Rh4 Si2 Zn1 (space group P4/mmm) by r2SCAN meta-GGA => colour CIELAB (L*) 76, colour CIELAB (a*) 1, colour CIELAB (b*) 2, colour CIELAB (C*) 2
Al3 Ge1 Sc2 (space group R-3m) by r2SCAN meta-GGA => colour CIELAB (L*) 83, colour CIELAB (a*) 0.00, colour CIELAB (b*) 2, colour CIELAB (C*) 2
Al1 Ga3 Sr2 (space group P-6m2) by r2SCAN meta-GGA => colour CIELAB (L*) 70, colour CIELAB (a*) 16, colour CIELAB (b*) 4, colour CIELAB (C*) 16
Ga2 Ge2 Y1 (space group P-3m1) by r2SCAN meta-GGA => colour CIELAB (L*) 79, colour CIELAB (a*) -1, colour CIELAB (b*) 0.00, colour CIELAB (C*) 1
In3 Mg4 (space group I4/mmm) by r2SCAN meta-GGA => colour CIELAB (L*) 95, colour CIELAB (a*) 0.00, colour CIELAB (b*) 0.00, colour CIELAB (C*) 0.00
Ge2 In1 Rh5 Y2 (space group P4/mbm) by r2SCAN meta-GGA => colour CIELAB (L*) 78, colour CIELAB (a*) 0.00, colour CIELAB (b*) 10, colour CIELAB (C*) 10
CaPdAuGe (space group P4/nmm) by r2SCAN meta-GGA => colour CIELAB (L*) 74, colour CIELAB (a*) -2, colour CIELAB (b*) 3, colour CIELAB (C*) 4
Ru6 Y1 Zr5 (space group Cmmm) by r2SCAN meta-GGA => colour CIELAB (L*) 75, colour CIELAB (a*) 4, colour CIELAB (b*) 2, colour CIELAB (C*) 4
Ba2PdInO6 (space group Fm-3m) by r2SCAN meta-GGA => colour CIELAB (L*) 61, colour CIELAB (a*) -2, colour CIELAB (b*) -4, colour CIELAB (C*) 4
Al1 Cu1 Pd1 Zr1 (space group F-43m) by r2SCAN meta-GGA => colour CIELAB (L*) 71, colour CIELAB (a*) 3, colour CIELAB (b*) 3, colour CIELAB (C*) 4
Ba1 Cu1 N1 (space group C2/c) by r2SCAN meta-GGA => colour CIELAB (L*) 61, colour CIELAB (a*) 0.00, colour CIELAB (b*) 6, colour CIELAB (C*) 6
Ag4 In3 Sc2 (space group P-3m1) by r2SCAN meta-GGA => colour CIELAB (L*) 79, colour CIELAB (a*) -1, colour CIELAB (b*) 3, colour CIELAB (C*) 3
Ru3 Th7 (space group P6_3mc) by r2SCAN meta-GGA => colour CIELAB (L*) 85, colour CIELAB (a*) 0.00, colour CIELAB (b*) 5, colour CIELAB (C*) 5
Al2 Fe9 Ta1 (space group P4/mmm) by r2SCAN meta-GGA => colour CIELAB (L*) 82, colour CIELAB (a*) 0.00, colour CIELAB (b*) 4, colour CIELAB (C*) 4
Al4 Pd3 Y2 Zn1 (space group P-4m2) by r2SCAN meta-GGA => colour CIELAB (L*) 83, colour CIELAB (a*) 0.00, colour CIELAB (b*) 20, colour CIELAB (C*) 20
B1 Ge6 Nb10 (space group P-31m) by r2SCAN meta-GGA => colour CIELAB (L*) 77, colour CIELAB (a*) 4, colour CIELAB (b*) 4, colour CIELAB (C*) 5
In2 Sc1 Sr1 (space group Pmma) by r2SCAN meta-GGA => colour CIELAB (L*) 79, colour CIELAB (a*) -2, colour CIELAB (b*) 3, colour CIELAB (C*) 4
Bi5 Ca1 In2 (space group I4/mmm) by r2SCAN+rVV10 => colour CIELAB (L*) 90, colour CIELAB (a*) 1, colour CIELAB (b*) 0.00, colour CIELAB (C*) 1
cubic CaMn7O12 by r2SCAN+U => colour CIELAB (L*) 44, colour CIELAB (a*) -1, colour CIELAB (b*) -2, colour CIELAB (C*) 2
Ca2 Cu4 Ga3 Mg1 (space group P-4m2) by r2SCAN meta-GGA => colour CIELAB (L*) 89, colour CIELAB (a*) -5, colour CIELAB (b*) 9, colour CIELAB (C*) 11
Ca2 Pd3 Rh1 Sb4 (space group P-4m2) by r2SCAN meta-GGA => colour CIELAB (L*) 74, colour CIELAB (a*) 10, colour CIELAB (b*) 14, colour CIELAB (C*) 17
B6 Rh1 Sc2 (space group Pbam) by r2SCAN meta-GGA => colour CIELAB (L*) 73, colour CIELAB (a*) 1, colour CIELAB (b*) 0.00, colour CIELAB (C*) 1
Al9 Ca1 Ir2 (space group P6/mmm) by r2SCAN meta-GGA => colour CIELAB (L*) 81, colour CIELAB (a*) -4, colour CIELAB (b*) -4, colour CIELAB (C*) 6
Al4 Ca3 Mg2 (space group C2/m) by r2SCAN meta-GGA => colour CIELAB (L*) 82, colour CIELAB (a*) 3, colour CIELAB (b*) 3, colour CIELAB (C*) 4
Fe4Co3 (space group R-3m) by r2SCAN meta-GGA => colour CIELAB (L*) 80, colour CIELAB (a*) 1, colour CIELAB (b*) 4, colour CIELAB (C*) 5
Al20 Cr2 Yb1 (space group Fd-3m) by r2SCAN meta-GGA => colour CIELAB (L*) 86, colour CIELAB (a*) 0.00, colour CIELAB (b*) 3, colour CIELAB (C*) 3
Ni1 Pt1 Sr2 (space group Amm2) by r2SCAN meta-GGA => colour CIELAB (L*) 71, colour CIELAB (a*) 1, colour CIELAB (b*) -1, colour CIELAB (C*) 2
Sm1 Tl3 (space group Pm-3m) by r2SCAN meta-GGA => colour CIELAB (L*) 88, colour CIELAB (a*) -2, colour CIELAB (b*) 7, colour CIELAB (C*) 7
Ag1 Ca3 In3 Si2 (space group P-62m) by r2SCAN meta-GGA => colour CIELAB (L*) 83, colour CIELAB (a*) -5, colour CIELAB (b*) 6, colour CIELAB (C*) 7
Fe2 Ge2 Sm1 (space group I4/mmm) by r2SCAN meta-GGA => colour CIELAB (L*) 73, colour CIELAB (a*) 2, colour CIELAB (b*) 4, colour CIELAB (C*) 5
Au11 Sc3 (space group Immm) by r2SCAN meta-GGA => colour CIELAB (L*) 77, colour CIELAB (a*) 4, colour CIELAB (b*) 6, colour CIELAB (C*) 7
Ga1 Pt1 Rh1 Zn1 (space group F-43m) by r2SCAN meta-GGA => colour CIELAB (L*) 74, colour CIELAB (a*) -3, colour CIELAB (b*) 10, colour CIELAB (C*) 11